HfSeTe, sheet by DFT (PBEsol) → work function 4.8 eV
GaSb, sheet by DFT (PBEsol) → work function 4.3 eV
NbVTe<sub>4</sub>, sheet by DFT (PBEsol) → work function 5.0 eV
SnPbGeS<sub>4</sub>, sheet by DFT (PBE) (remark: doubtful) → work function 6.2 eV